| Formula | Symmetry | System | Method | Result | measured |
|---|---|---|---|---|---|
| KSrTaO4 | P4/nmm | - | r2SCAN, of the electrons alone, at long wavelengths | optical index n 1.934; double refraction 0.080 | - |
| BaAgPb3 | I4mm | - | LDA | volume 30 Å^3/atom | - |
| ordered Sr0.5Ca0.5Ga3 | Pmm2 | - | r2SCAN+rVV10 | density ρ 5.31 g cm⁻³; energy relative to competing phases 19 meV/atom; atomisation energy per atom 3.31 eV per atom; electronic density of states at the Fermi level N(E_F) 0.29 per eV per atom | - |
| (NO)(PF6) | R3 | - | optB86b-vdW | volume 12 Å^3/atom | - |
| Rb2AuTl | I4/mmm | no spin | r2SCAN | density ρ 6.29 g cm⁻³; atomisation energy per atom 1.74 eV per atom; electronic density of states at the Fermi level N(E_F) 1.194 per eV per atom | - |
| Ca3AlN3 | P21/c | - | r2SCAN, of the electrons alone, at long wavelengths | optical index n 2.298; double refraction 0.041 | - |
| SeO2 | P212121 | - | r2SCAN+rVV10 | density ρ 4.26 g cm⁻³; energy relative to competing phases 24 meV/atom; atomisation energy per atom 3.53 eV per atom | SeO2 (selenolite, tetragonal, P42/mbc): density 4.161 g/cm³ (299 K, X-ray diffraction) |
| Li2PrBr3 | R3m | - | PBEsol, fully quasi-harmonic | direction-averaged CLTE (PBEsol, full QHA, T = 300 K) 40.2 ×10⁻⁶ K⁻¹ | - |
| Li2HgSn | Fm-3m | - | anisotropic Eliashberg theory in PBEsol | superconducting transition temperature from anisotropic Eliashberg theory 3.4 K | - |
| Ba3CaMoO7 | P21/m | gap: G0W0, wavelength: 589, thickness: 500 | r2SCAN with independent particles and G0W0's gap, at 589 nm | index of refraction at λ = 589 nm (if hν is below the direct bandgap) 2.11; Δn at 589 nm (for hν < direct E_g) 0.027 | - |
| NaICl4 | I4/mcm | ion: Na, by: vacancy, directions: 1 | a learned potential (on structures that it relaxed and DFT didn't) | E_m(V_Na) along the lowest-barrier path (MLIP) 0.60 eV | - |
| Ag4CoSc3O8 | R-3m | - | r2SCAN+rVV10 | volume 13 Å^3/atom | - |